Relaxed structures from a DFT study of V at the coincidence interface of Cu(111) with Ta-terminated WC-type TaN(0001)

They can include metastable forms and reference structures, such as a clean host or a free molecule. Learned potentials proposed many of the starting structures, and made any amorphous part.

A periodic cell (Cu84N27Ta36V, net moment 1.7 μB), relaxed in r2SCAN with the first 30 atoms held:
148
Lattice="7.5849 4.3791 0 -7.5849 4.3791 0 0 0 25.7241" pbc="T T T"
N 2.486 1.462 21.23
N -0.05 2.927 21.23
N 5.007 2.927 21.23
N -2.579 4.377 21.23
N 2.478 4.377 21.23
N 7.535 4.377 21.23
N -0.042 5.841 21.23
N 5.015 5.841 21.23
N 2.478 7.306 21.23
Ta -0.865 1.463 22.699
Ta -3.431 2.9 22.699
Ta 1.626 2.899 22.699
Ta -5.96 4.403 22.699
Ta -0.904 4.404 22.699
Ta 4.153 4.404 22.699
Ta -3.393 5.842 22.699
Ta 1.664 5.842 22.699
Ta -0.902 7.279 22.699
Cu -1.906 1.466 25.014
Cu 0.795 1.462 24.975
Cu -5.442 3.501 25.014
Cu -0.385 3.5 25.014
Cu 4.672 3.501 25.014
Cu -2.908 3.8 25.014
Cu 2.149 3.8 25.014
Cu -4.434 5.844 25.014
Cu -1.733 5.841 24.975
Cu 0.622 5.845 25.014
Cu 3.324 5.841 24.975
Cu -0.38 8.179 25.014
Cu -0.482 0.77 1.349
Cu -4.216 2.913 1.348
Cu -1.73 2.92 1.344
Cu 0.84 2.912 1.349
Cu 3.327 2.92 1.339
Cu -5.546 5.075 1.349
Cu -3.007 5.149 1.349
Cu -0.491 5.076 1.35
Cu 2.045 5.148 1.349
Cu 4.564 5.077 1.35
Cu -1.688 7.295 1.349
Cu 0.798 7.3 1.34
Cu -2.986 2.181 3.403
Cu -0.46 2.196 3.402
Cu 2.072 2.179 3.394
Cu -6.79 4.376 3.395
Cu -4.251 4.375 3.395
Cu -1.736 4.376 3.403
Cu 0.796 4.376 3.396
Cu 3.318 4.375 3.395
Cu 5.858 4.384 3.397
Cu -2.986 6.577 3.394
Cu -0.458 6.562 3.395
Cu 2.068 6.573 3.394
Cu 0.809 1.455 5.44
Cu -5.512 3.641 5.441
Cu 2.062 3.644 5.439
Cu 4.599 3.655 5.44
Cu -4.245 5.833 5.438
Cu -1.723 5.84 5.441
Cu 0.799 5.837 5.441
Cu 3.33 5.833 5.441
Cu -0.456 8.032 5.442
Cu -1.719 1.465 5.459
Cu -2.983 3.64 5.459
Cu -0.468 3.646 5.459
Cu -0.448 0.734 7.503
Cu -4.244 2.906 7.502
Cu 0.794 2.906 7.492
Cu 3.338 2.917 7.465
Cu -5.508 5.088 7.474
Cu -2.966 5.099 7.492
Cu -0.464 5.109 7.502
Cu 2.057 5.111 7.477
Cu 4.601 5.124 7.495
Cu -1.705 7.308 7.478
Cu 0.81 7.295 7.498
Cu -1.719 2.917 7.558
Cu 2.071 2.144 9.47
Cu 0.815 4.34 9.522
Cu -4.216 4.393 9.519
Cu 3.309 4.398 9.477
Cu 5.836 4.39 9.527
Cu -2.945 6.581 9.473
Cu -0.464 2.126 9.616
Cu -3.024 2.227 9.619
Cu -6.779 4.349 9.569
Cu -1.659 4.393 9.617
Cu -0.43 6.57 9.571
Cu 2.059 6.581 9.572
Cu 2.05 3.426 11.509
Cu 4.429 3.763 11.52
Cu -4.056 5.913 11.506
Cu 1.281 1.091 11.688
Cu 2.775 5.596 11.696
Cu -1.644 6.42 11.69
Cu -4.542 3.585 11.77
Cu 6.684 4.523 11.781
Cu 0.269 5.004 11.774
V 0.8 7.288 11.835
Cu -2.555 1.778 11.915
Cu -0.336 2.764 11.91
Cu -2.298 4.187 11.907
Ta 1.627 2.913 13.998
Ta -5.949 4.393 14.043
Ta 4.161 4.395 14.002
Ta -3.406 5.839 13.997
Ta 1.647 5.836 14.046
Ta -0.903 7.295 14.045
Ta -0.9 1.462 14.065
Ta -3.417 2.929 14.063
Ta -0.886 4.376 14.062
N 2.482 1.466 15.488
N -0.049 2.922 15.503
N 5.003 2.922 15.49
N -2.577 4.383 15.503
N 2.481 4.377 15.49
N 7.536 4.377 15.505
N -0.045 5.845 15.505
N 5.007 5.842 15.505
N 2.475 7.304 15.505
Ta -0.891 1.462 16.93
Ta -3.42 2.922 16.93
Ta 1.639 2.922 16.913
Ta -5.947 4.383 16.924
Ta -0.891 4.382 16.929
Ta 4.164 4.38 16.915
Ta -3.421 5.843 16.913
Ta 1.638 5.839 16.925
Ta -0.893 7.301 16.925
N 2.482 1.464 18.362
N -0.046 2.922 18.368
N 5.006 2.922 18.362
N -2.578 4.384 18.368
N 2.481 4.379 18.362
N 7.537 4.381 18.369
N -0.048 5.842 18.369
N 5.008 5.839 18.368
N 2.48 7.301 18.369
Ta -0.891 1.462 19.813
Ta -3.418 2.922 19.812
Ta 1.639 2.922 19.809
Ta -5.946 4.381 19.811
Ta -0.89 4.381 19.812
Ta 4.166 4.381 19.809
Ta -3.419 5.842 19.809
Ta 1.638 5.841 19.811
Ta -0.89 7.301 19.811

A slab (Cu84N27Ta36V, net moment 1.7 μB), relaxed in r2SCAN with the first 30 atoms held:
148
Lattice="7.5849 4.3791 0 -7.5849 4.3791 0 0 0 36.35" pbc="T T F"
N 2.486 1.462 13.709
N -0.051 2.927 13.709
N 5.006 2.927 13.709
N -2.579 4.377 13.709
N 2.478 4.377 13.709
N 7.534 4.377 13.709
N -0.042 5.842 13.709
N 5.014 5.842 13.709
N 2.478 7.306 13.709
Ta -0.865 1.463 15.178
Ta -3.431 2.9 15.178
Ta 1.625 2.899 15.178
Ta -5.961 4.404 15.178
Ta -0.904 4.404 15.178
Ta 4.153 4.404 15.178
Ta -3.393 5.842 15.178
Ta 1.663 5.842 15.178
Ta -0.903 7.279 15.178
Cu -1.906 1.466 17.493
Cu 0.795 1.462 17.453
Cu -5.442 3.501 17.493
Cu -0.385 3.501 17.493
Cu 4.671 3.501 17.493
Cu -2.908 3.8 17.493
Cu 2.148 3.8 17.493
Cu -4.435 5.845 17.493
Cu -1.733 5.841 17.453
Cu 0.622 5.845 17.493
Cu 3.323 5.841 17.453
Cu -0.38 8.179 17.493
V 0.796 1.462 4.467
Ta -0.915 1.462 6.512
Ta -3.418 2.923 6.495
Ta 1.65 2.943 6.512
Ta -5.934 4.36 6.512
Ta -0.896 4.391 6.48
Ta 4.167 4.381 6.495
Ta -3.408 5.842 6.48
Ta 1.637 5.842 6.495
Ta -0.896 7.292 6.48
N 2.489 1.462 7.965
N -0.052 2.93 7.965
N 5.01 2.92 7.96
N -2.575 4.384 7.96
N 2.488 4.396 7.972
N 7.533 4.375 7.965
N -0.05 5.842 7.96
N 4.993 5.841 7.972
N 2.488 7.288 7.972
Ta -0.891 1.462 9.389
Ta -3.418 2.923 9.388
Ta 1.638 2.922 9.389
Ta -5.947 4.381 9.389
Ta -0.89 4.382 9.384
Ta 4.167 4.38 9.388
Ta -3.419 5.841 9.384
Ta 1.637 5.841 9.388
Ta -0.891 7.301 9.384
N 2.482 1.462 10.836
N -0.048 2.923 10.836
N 5.009 2.921 10.836
N -2.576 4.383 10.835
N 2.481 4.382 10.836
N 7.537 4.381 10.836
N -0.049 5.841 10.836
N 5.008 5.841 10.836
N 2.481 7.301 10.836
Ta -0.891 1.462 12.284
Ta -3.418 2.922 12.284
Ta 1.638 2.922 12.284
Ta -5.947 4.381 12.284
Ta -0.89 4.381 12.283
Ta 4.167 4.381 12.284
Ta -3.419 5.841 12.283
Ta 1.637 5.841 12.284
Ta -0.89 7.301 12.283
Cu -0.482 0.77 19.571
Cu -4.22 2.916 19.571
Cu -1.732 2.923 19.564
Cu 0.836 2.916 19.571
Cu 3.325 2.923 19.564
Cu -5.549 5.081 19.572
Cu -3.01 5.15 19.571
Cu -0.492 5.081 19.572
Cu 2.046 5.15 19.571
Cu 4.565 5.081 19.572
Cu -1.692 7.296 19.571
Cu 0.796 7.302 19.564
Cu -2.991 2.186 21.637
Cu -0.464 2.2 21.637
Cu 2.066 2.186 21.637
Cu -6.797 4.38 21.638
Cu -4.26 4.383 21.633
Cu -1.74 4.38 21.638
Cu 0.796 4.383 21.633
Cu 3.317 4.38 21.638
Cu 5.853 4.383 21.633
Cu -2.992 6.579 21.637
Cu -0.463 6.566 21.637
Cu 2.065 6.579 21.637
Cu -1.73 1.463 23.701
Cu 0.797 1.463 23.701
Cu -5.523 3.654 23.703
Cu -2.996 3.652 23.702
Cu -0.467 3.654 23.703
Cu 2.06 3.652 23.702
Cu 4.59 3.654 23.703
Cu -4.258 5.842 23.701
Cu -1.731 5.842 23.7
Cu 0.799 5.842 23.701
Cu 3.326 5.842 23.7
Cu -0.468 8.031 23.702
Cu -0.465 0.734 25.767
Cu -4.258 2.924 25.767
Cu -1.729 2.924 25.767
Cu 0.799 2.924 25.767
Cu 3.327 2.924 25.767
Cu -5.522 5.114 25.767
Cu -2.993 5.113 25.767
Cu -0.465 5.114 25.767
Cu 2.063 5.113 25.767
Cu 4.591 5.114 25.767
Cu -1.73 7.303 25.767
Cu 0.799 7.303 25.767
Cu -2.99 2.196 27.826
Cu -0.461 2.196 27.826
Cu 2.066 2.196 27.826
Cu -6.782 4.385 27.826
Cu -4.254 4.386 27.826
Cu -1.726 4.385 27.826
Cu 0.802 4.386 27.826
Cu 3.331 4.385 27.826
Cu 5.859 4.386 27.826
Cu -2.99 6.575 27.826
Cu -0.462 6.575 27.826
Cu 2.067 6.575 27.826
Cu -1.726 1.466 29.867
Cu 0.802 1.465 29.868
Cu -5.519 3.655 29.867
Cu -2.991 3.655 29.867
Cu -0.462 3.655 29.867
Cu 2.066 3.655 29.867
Cu 4.594 3.655 29.867
Cu -4.255 5.845 29.867
Cu -1.726 5.845 29.868
Cu 0.802 5.845 29.867
Cu 3.33 5.845 29.868
Cu -0.463 8.034 29.867

A slab (Cu83N27Ta36V, net moment 2.8 μB), relaxed in r2SCAN with the first 30 atoms held:
147
Lattice="7.5849 4.3791 0 -7.5849 4.3791 0 0 0 36.35" pbc="T T F"
N 2.486 1.462 13.709
N -0.051 2.927 13.709
N 5.006 2.927 13.709
N -2.579 4.377 13.709
N 2.478 4.377 13.709
N 7.534 4.377 13.709
N -0.042 5.842 13.709
N 5.014 5.842 13.709
N 2.478 7.306 13.709
Ta -0.865 1.463 15.178
Ta -3.431 2.9 15.178
Ta 1.625 2.899 15.178
Ta -5.961 4.404 15.178
Ta -0.904 4.404 15.178
Ta 4.153 4.404 15.178
Ta -3.393 5.842 15.178
Ta 1.663 5.842 15.178
Ta -0.903 7.279 15.178
Cu -1.906 1.466 17.493
Cu 0.795 1.462 17.453
Cu -5.442 3.501 17.493
Cu -0.385 3.501 17.493
Cu 4.671 3.501 17.493
Cu -2.908 3.8 17.493
Cu 2.148 3.8 17.493
Cu -4.435 5.845 17.493
Cu -1.733 5.841 17.453
Cu 0.622 5.845 17.493
Cu 3.323 5.841 17.453
Cu -0.38 8.179 17.493
Ta -0.891 1.462 6.5
Ta -3.419 2.922 6.5
Ta 1.638 2.922 6.5
Ta -5.947 4.382 6.5
Ta -0.89 4.382 6.5
Ta 4.166 4.382 6.5
Ta -3.419 5.841 6.5
Ta 1.638 5.841 6.5
Ta -0.89 7.301 6.5
N 2.481 1.462 7.971
N -0.048 2.922 7.971
N 5.009 2.922 7.971
N -2.576 4.382 7.971
N 2.481 4.382 7.971
N 7.537 4.382 7.971
N -0.048 5.841 7.971
N 5.009 5.842 7.971
N 2.48 7.301 7.971
Ta -0.891 1.462 9.386
Ta -3.419 2.922 9.386
Ta 1.638 2.922 9.386
Ta -5.947 4.382 9.386
Ta -0.89 4.382 9.386
Ta 4.166 4.382 9.386
Ta -3.419 5.841 9.386
Ta 1.638 5.841 9.386
Ta -0.89 7.301 9.386
N 2.481 1.462 10.837
N -0.048 2.922 10.837
N 5.009 2.922 10.837
N -2.576 4.382 10.837
N 2.48 4.381 10.837
N 7.537 4.381 10.837
N -0.047 5.841 10.837
N 5.009 5.841 10.837
N 2.48 7.301 10.837
Ta -0.891 1.462 12.284
Ta -3.418 2.922 12.284
Ta 1.638 2.922 12.284
Ta -5.947 4.381 12.284
Ta -0.89 4.381 12.284
Ta 4.166 4.381 12.284
Ta -3.419 5.841 12.284
Ta 1.638 5.841 12.284
Ta -0.89 7.301 12.284
Cu -0.481 0.77 19.571
Cu -4.22 2.916 19.571
Cu -1.733 2.923 19.562
Cu 0.837 2.917 19.571
Cu 3.326 2.921 19.562
Cu -5.549 5.082 19.571
Cu -3.009 5.15 19.57
Cu -0.493 5.081 19.571
Cu 4.565 5.082 19.572
Cu 2.046 5.151 19.571
Cu -1.692 7.296 19.571
Cu 0.798 7.303 19.562
Cu -2.991 2.187 21.637
Cu -0.467 2.202 21.633
Cu 2.066 2.187 21.636
Cu -6.796 4.381 21.639
Cu -4.26 4.384 21.629
Cu -1.74 4.381 21.637
Cu 0.796 4.383 21.634
Cu 3.317 4.377 21.634
Cu 5.853 4.383 21.634
Cu -2.992 6.579 21.637
Cu -0.459 6.568 21.634
Cu 2.065 6.579 21.637
Cu -1.731 1.466 23.703
Cu 0.794 1.469 23.693
Cu -5.521 3.656 23.7
Cu -2.995 3.654 23.699
Cu -0.468 3.658 23.704
Cu 2.062 3.65 23.704
Cu 4.592 3.651 23.704
Cu -4.256 5.842 23.698
Cu -1.723 5.847 23.692
Cu 0.804 5.845 23.703
Cu 3.328 5.836 23.693
Cu -0.463 8.035 23.704
Cu -0.469 0.741 25.765
Cu -4.256 2.916 25.761
Cu -1.736 2.929 25.774
Cu 0.793 2.927 25.765
Cu 3.328 2.915 25.774
Cu -5.528 5.119 25.76
Cu -2.983 5.12 25.759
Cu -0.458 5.12 25.765
Cu 2.067 5.107 25.765
Cu 4.59 5.107 25.765
Cu -1.721 7.306 25.766
Cu 0.809 7.309 25.776
Cu -2.973 2.173 27.836
Cu -0.461 2.196 27.83
Cu 2.054 2.224 27.836
Cu -6.812 4.382 27.837
Cu -1.697 4.384 27.836
Cu 0.802 4.387 27.822
Cu 3.331 4.387 27.829
Cu 5.859 4.386 27.823
Cu -2.977 6.602 27.837
Cu -0.463 6.575 27.831
Cu 2.049 6.552 27.837
V -4.255 4.386 27.91
Cu -1.708 1.459 29.877
Cu 0.81 1.462 29.87
Cu -2.972 3.644 29.949
Cu -0.445 3.645 29.877
Cu 2.068 3.675 29.877
Cu 4.593 3.676 29.877
Cu -1.733 5.841 29.871
Cu 0.784 5.837 29.879
Cu -4.255 5.868 29.949
Cu 3.331 5.854 29.87
Cu -0.479 8.024 29.879
Cu -5.539 3.644 29.95

A slab (Cu83N27Ta36V, net moment 1.7 μB), relaxed in r2SCAN with the first 30 atoms held:
147
Lattice="7.5849 4.3791 0 -7.5849 4.3791 0 0 0 36.35" pbc="T T F"
N 2.486 1.462 13.709
N -0.051 2.927 13.709
N 5.006 2.927 13.709
N -2.579 4.377 13.709
N 2.478 4.377 13.709
N 7.534 4.377 13.709
N -0.042 5.842 13.709
N 5.014 5.842 13.709
N 2.478 7.306 13.709
Ta -0.865 1.463 15.178
Ta -3.431 2.9 15.178
Ta 1.625 2.899 15.178
Ta -5.961 4.404 15.178
Ta -0.904 4.404 15.178
Ta 4.153 4.404 15.178
Ta -3.393 5.842 15.178
Ta 1.663 5.842 15.178
Ta -0.903 7.279 15.178
Cu -1.906 1.466 17.493
Cu 0.795 1.462 17.453
Cu -5.442 3.501 17.493
Cu -0.385 3.501 17.493
Cu 4.671 3.501 17.493
Cu -2.908 3.8 17.493
Cu 2.148 3.8 17.493
Cu -4.435 5.845 17.493
Cu -1.733 5.841 17.453
Cu 0.622 5.845 17.493
Cu 3.323 5.841 17.453
Cu -0.38 8.179 17.493
V 3.322 2.924 4.467
Ta -0.89 1.462 6.496
Ta -3.42 2.922 6.496
Ta 1.613 2.922 6.513
Ta -5.953 4.373 6.48
Ta -0.89 4.383 6.496
Ta 4.178 4.404 6.512
Ta -3.406 5.82 6.512
Ta 1.632 5.851 6.48
Ta -0.88 7.301 6.48
N 2.476 1.455 7.965
N -0.063 2.922 7.972
N 5.017 2.922 7.965
N -2.568 4.368 7.972
N 2.476 4.389 7.966
N 7.538 4.38 7.96
N -0.047 5.844 7.96
N 5.017 5.855 7.972
N 2.478 7.302 7.96
Ta -0.89 1.461 9.388
Ta -3.42 2.922 9.388
Ta 1.638 2.922 9.389
Ta -5.947 4.381 9.384
Ta -0.89 4.383 9.388
Ta 4.166 4.382 9.389
Ta -3.419 5.841 9.389
Ta 1.638 5.842 9.384
Ta -0.89 7.301 9.384
N 2.481 1.462 10.836
N -0.048 2.922 10.837
N 5.009 2.922 10.836
N -2.576 4.381 10.836
N 2.48 4.382 10.836
N 7.538 4.38 10.836
N -0.047 5.843 10.836
N 5.009 5.842 10.837
N 2.479 7.301 10.836
Ta -0.891 1.462 12.284
Ta -3.419 2.922 12.284
Ta 1.638 2.922 12.284
Ta -5.947 4.381 12.283
Ta -0.89 4.381 12.284
Ta 4.166 4.381 12.284
Ta -3.419 5.841 12.284
Ta 1.637 5.842 12.284
Ta -0.89 7.301 12.283
Cu -0.483 0.77 19.57
Cu -4.221 2.916 19.57
Cu -1.733 2.923 19.563
Cu 0.835 2.916 19.572
Cu 3.324 2.923 19.564
Cu -5.549 5.081 19.572
Cu -3.01 5.15 19.57
Cu -0.492 5.081 19.572
Cu 2.045 5.15 19.572
Cu 4.563 5.081 19.573
Cu -1.693 7.295 19.57
Cu 0.796 7.303 19.563
Cu -2.993 2.186 21.636
Cu -0.465 2.2 21.637
Cu 2.065 2.187 21.64
Cu -6.798 4.382 21.637
Cu -4.261 4.385 21.633
Cu -1.74 4.379 21.637
Cu 0.796 4.383 21.635
Cu 3.315 4.38 21.64
Cu 5.852 4.382 21.632
Cu -2.993 6.579 21.637
Cu -0.462 6.565 21.637
Cu 2.064 6.58 21.637
Cu -1.734 1.461 23.698
Cu 0.795 1.465 23.702
Cu -5.524 3.658 23.699
Cu -2.997 3.651 23.7
Cu -0.467 3.653 23.704
Cu 2.059 3.652 23.71
Cu 4.587 3.653 23.704
Cu -4.258 5.843 23.704
Cu -1.729 5.841 23.696
Cu 0.8 5.842 23.704
Cu 3.323 5.842 23.702
Cu -0.47 8.032 23.7
Cu -0.469 0.736 25.762
Cu -4.261 2.927 25.762
Cu -1.73 2.92 25.762
Cu 0.801 2.926 25.777
Cu 3.325 2.925 25.776
Cu -5.522 5.123 25.766
Cu -2.99 5.115 25.762
Cu -0.459 5.11 25.766
Cu 2.063 5.112 25.777
Cu 4.585 5.111 25.767
Cu -1.729 7.3 25.762
Cu 0.802 7.306 25.762
Cu -2.993 2.193 27.813
Cu -0.455 2.2 27.823
Cu -6.783 4.387 27.812
Cu -4.259 4.388 27.812
Cu -1.725 4.386 27.812
Cu 5.854 4.387 27.812
Cu -3.001 6.579 27.823
Cu -0.464 6.572 27.812
Cu 2.065 6.565 27.823
Cu 2.065 2.219 27.862
Cu 0.821 4.374 27.862
Cu 3.309 4.373 27.861
Cu 0.786 1.445 29.834
Cu -0.49 3.654 29.833
Cu 4.616 3.653 29.833
Cu -4.244 5.825 29.835
Cu 0.788 5.867 29.834
Cu 3.338 5.866 29.834
Cu -1.732 1.464 29.861
Cu -5.521 3.658 29.861
Cu -2.994 3.655 29.867
Cu -1.727 5.843 29.862
Cu -0.465 8.034 29.867

A slab (Cu84N27Ta36V), relaxed in r2SCAN with the first 30 atoms held:
148
Lattice="7.5849 4.3791 0 -7.5849 4.3791 0 0 0 36.35" pbc="T T F"
N 2.486 1.462 13.709
N -0.051 2.927 13.709
N 5.006 2.927 13.709
N -2.579 4.377 13.709
N 2.478 4.377 13.709
N 7.534 4.377 13.709
N -0.042 5.842 13.709
N 5.014 5.842 13.709
N 2.478 7.306 13.709
Ta -0.865 1.463 15.178
Ta -3.431 2.9 15.178
Ta 1.625 2.899 15.178
Ta -5.961 4.404 15.178
Ta -0.904 4.404 15.178
Ta 4.153 4.404 15.178
Ta -3.393 5.842 15.178
Ta 1.663 5.842 15.178
Ta -0.903 7.279 15.178
Cu -1.906 1.466 17.493
Cu 0.795 1.462 17.453
Cu -5.442 3.501 17.493
Cu -0.385 3.501 17.493
Cu 4.671 3.501 17.493
Cu -2.908 3.8 17.493
Cu 2.148 3.8 17.493
Cu -4.435 5.845 17.493
Cu -1.733 5.841 17.453
Cu 0.622 5.845 17.493
Cu 3.323 5.841 17.453
Cu -0.38 8.179 17.493
Ta -2.459 2.923 4.67
Ta -0.905 1.46 6.495
Ta 1.675 2.922 6.485
Ta -5.93 4.369 6.499
Ta -0.905 4.384 6.495
Ta 4.181 4.411 6.47
Ta -3.404 5.812 6.469
Ta 1.655 5.854 6.499
Ta -0.888 7.301 6.491
V -3.451 2.922 6.751
N 5.004 2.922 7.947
N 2.483 1.461 7.962
N -0.045 2.922 7.962
N -2.569 4.386 7.971
N 2.483 4.383 7.962
N 7.551 4.372 7.96
N 5.015 5.838 7.971
N -0.034 5.852 7.96
N 2.437 7.302 8.001
Ta -0.888 1.462 9.384
Ta -3.423 2.922 9.409
Ta 1.638 2.922 9.381
Ta -5.95 4.384 9.389
Ta -0.888 4.381 9.384
Ta 4.169 4.382 9.38
Ta -3.416 5.841 9.38
Ta 1.635 5.839 9.389
Ta -0.893 7.301 9.38
N 2.482 1.464 10.837
N -0.047 2.922 10.836
N 5.008 2.922 10.833
N -2.574 4.384 10.84
N 2.482 4.38 10.837
N 7.536 4.381 10.835
N -0.048 5.842 10.835
N 5.011 5.839 10.84
N 2.477 7.301 10.843
Ta -0.891 1.462 12.283
Ta -3.419 2.922 12.287
Ta 1.639 2.922 12.283
Ta -5.947 4.382 12.285
Ta -0.89 4.381 12.283
Ta 4.166 4.38 12.283
Ta -3.419 5.842 12.283
Ta 1.637 5.841 12.285
Ta -0.891 7.301 12.282
Cu -0.482 0.771 19.571
Cu -4.22 2.916 19.571
Cu -1.731 2.923 19.564
Cu 0.837 2.917 19.571
Cu 3.325 2.923 19.564
Cu -5.549 5.081 19.572
Cu -3.01 5.15 19.571
Cu -0.492 5.081 19.572
Cu 2.046 5.15 19.571
Cu 4.565 5.081 19.572
Cu -1.692 7.296 19.571
Cu 0.797 7.302 19.564
Cu -2.991 2.186 21.637
Cu -0.464 2.2 21.637
Cu 2.066 2.187 21.637
Cu -6.796 4.38 21.638
Cu -4.26 4.383 21.633
Cu -1.74 4.381 21.638
Cu 0.796 4.383 21.633
Cu 3.317 4.381 21.638
Cu 5.853 4.383 21.633
Cu -2.992 6.579 21.637
Cu -0.462 6.566 21.637
Cu 2.065 6.579 21.637
Cu -1.729 1.463 23.701
Cu 0.798 1.463 23.7
Cu -5.523 3.654 23.703
Cu -2.996 3.652 23.702
Cu -0.467 3.654 23.703
Cu 2.06 3.652 23.702
Cu 4.59 3.654 23.703
Cu -4.258 5.842 23.701
Cu -1.731 5.842 23.7
Cu 0.799 5.842 23.701
Cu 3.326 5.842 23.7
Cu -0.468 8.031 23.702
Cu -0.465 0.734 25.767
Cu -4.257 2.924 25.767
Cu -1.729 2.924 25.766
Cu 0.799 2.924 25.767
Cu 3.328 2.924 25.766
Cu -5.522 5.114 25.767
Cu -2.993 5.113 25.767
Cu -0.465 5.114 25.767
Cu 2.064 5.114 25.767
Cu 4.592 5.114 25.767
Cu -1.729 7.303 25.767
Cu 0.799 7.303 25.766
Cu -2.99 2.196 27.826
Cu -0.461 2.196 27.826
Cu 2.067 2.196 27.826
Cu -6.782 4.385 27.826
Cu -4.254 4.386 27.826
Cu -1.726 4.385 27.826
Cu 0.803 4.386 27.826
Cu 3.331 4.385 27.826
Cu 5.859 4.386 27.826
Cu -2.989 6.575 27.826
Cu -0.462 6.575 27.826
Cu 2.067 6.575 27.826
Cu -1.726 1.466 29.867
Cu 0.802 1.465 29.868
Cu -5.518 3.655 29.867
Cu -2.991 3.655 29.867
Cu -0.462 3.655 29.867
Cu 2.066 3.655 29.867
Cu 4.595 3.655 29.867
Cu -4.254 5.845 29.867
Cu -1.726 5.845 29.868
Cu 0.802 5.845 29.867
Cu 3.33 5.845 29.868
Cu -0.463 8.034 29.867

A slab (Cu83N27Ta36V, net moment 3 μB), relaxed in r2SCAN with the first 30 atoms held:
147
Lattice="7.5849 4.3791 0 -7.5849 4.3791 0 0 0 36.35" pbc="T T F"
N 2.486 1.462 13.709
N -0.051 2.927 13.709
N 5.006 2.927 13.709
N -2.579 4.377 13.709
N 2.478 4.377 13.709
N 7.534 4.377 13.709
N -0.042 5.842 13.709
N 5.014 5.842 13.709
N 2.478 7.306 13.709
Ta -0.865 1.463 15.178
Ta -3.431 2.9 15.178
Ta 1.625 2.899 15.178
Ta -5.961 4.404 15.178
Ta -0.904 4.404 15.178
Ta 4.153 4.404 15.178
Ta -3.393 5.842 15.178
Ta 1.663 5.842 15.178
Ta -0.903 7.279 15.178
Cu -1.906 1.466 17.493
Cu 0.795 1.462 17.453
Cu -5.442 3.501 17.493
Cu -0.385 3.501 17.493
Cu 4.671 3.501 17.493
Cu -2.908 3.8 17.493
Cu 2.148 3.8 17.493
Cu -4.435 5.845 17.493
Cu -1.733 5.841 17.453
Cu 0.622 5.845 17.493
Cu 3.323 5.841 17.453
Cu -0.38 8.179 17.493
Ta -0.891 1.462 6.5
Ta -3.419 2.922 6.5
Ta 1.638 2.922 6.5
Ta -5.947 4.382 6.5
Ta -0.89 4.381 6.5
Ta 4.166 4.382 6.5
Ta -3.419 5.841 6.5
Ta 1.638 5.841 6.499
Ta -0.89 7.301 6.5
N 2.481 1.462 7.971
N -0.048 2.922 7.971
N 5.009 2.922 7.971
N -2.576 4.382 7.971
N 2.481 4.382 7.971
N 7.537 4.382 7.971
N -0.047 5.841 7.971
N 5.009 5.841 7.971
N 2.48 7.301 7.971
Ta -0.891 1.462 9.386
Ta -3.419 2.922 9.386
Ta 1.638 2.922 9.386
Ta -5.947 4.382 9.386
Ta -0.891 4.382 9.386
Ta 4.166 4.381 9.386
Ta -3.419 5.841 9.386
Ta 1.638 5.841 9.386
Ta -0.89 7.301 9.386
N 2.481 1.462 10.837
N -0.048 2.922 10.837
N 5.009 2.922 10.837
N -2.576 4.381 10.837
N 2.48 4.381 10.837
N 7.537 4.381 10.837
N -0.047 5.841 10.837
N 5.009 5.841 10.837
N 2.48 7.301 10.837
Ta -0.891 1.462 12.284
Ta -3.419 2.922 12.284
Ta 1.638 2.922 12.284
Ta -5.947 4.381 12.284
Ta -0.89 4.381 12.284
Ta 4.166 4.381 12.284
Ta -3.419 5.841 12.284
Ta 1.638 5.841 12.284
Ta -0.89 7.301 12.284
Cu -0.483 0.771 19.57
Cu -4.22 2.918 19.57
Cu -1.732 2.923 19.563
Cu 0.836 2.917 19.57
Cu 3.324 2.924 19.562
Cu -5.549 5.082 19.571
Cu -0.492 5.082 19.571
Cu 4.564 5.081 19.571
Cu -3.009 5.151 19.57
Cu 2.046 5.15 19.57
Cu -1.692 7.295 19.57
Cu 0.797 7.303 19.563
Cu -2.991 2.187 21.636
Cu -0.463 2.202 21.635
Cu 2.066 2.188 21.636
Cu -6.796 4.383 21.636
Cu -4.259 4.386 21.631
Cu -1.738 4.381 21.636
Cu 0.798 4.384 21.632
Cu 3.317 4.382 21.636
Cu 5.853 4.384 21.631
Cu -2.992 6.581 21.635
Cu -0.461 6.567 21.636
Cu 2.066 6.58 21.635
Cu -1.727 1.466 23.697
Cu 0.8 1.466 23.699
Cu -5.521 3.656 23.697
Cu -2.995 3.654 23.699
Cu -0.464 3.657 23.701
Cu 2.062 3.655 23.702
Cu 4.59 3.657 23.701
Cu -4.256 5.845 23.7
Cu -1.73 5.845 23.695
Cu 0.801 5.843 23.7
Cu 3.327 5.844 23.699
Cu -0.466 8.034 23.699
Cu -0.46 0.74 25.762
Cu -4.256 2.922 25.763
Cu -1.723 2.928 25.761
Cu 0.801 2.927 25.766
Cu 3.329 2.927 25.766
Cu -5.52 5.115 25.764
Cu -2.995 5.119 25.762
Cu -0.465 5.118 25.764
Cu 2.065 5.116 25.766
Cu 4.595 5.118 25.763
Cu -1.732 7.308 25.763
Cu 0.801 7.302 25.762
Cu -2.98 2.201 27.817
Cu -0.453 2.203 27.826
Cu 2.067 2.201 27.836
Cu -6.779 4.379 27.817
Cu -4.257 4.381 27.816
Cu -1.731 4.395 27.817
Cu 0.805 4.388 27.835
Cu 3.331 4.388 27.836
Cu 5.866 4.395 27.816
Cu -2.996 6.582 27.825
Cu -0.47 6.579 27.817
Cu 2.068 6.569 27.825
Cu 0.783 1.431 29.873
Cu -1.724 1.469 29.871
Cu -5.517 3.657 29.871
Cu -2.99 3.659 29.864
Cu -0.503 3.659 29.872
Cu 4.639 3.66 29.872
Cu -4.233 5.81 29.872
Cu -1.726 5.848 29.872
Cu 0.781 5.885 29.872
Cu 3.355 5.885 29.873
Cu -0.461 8.038 29.865
V 2.067 3.659 30.044
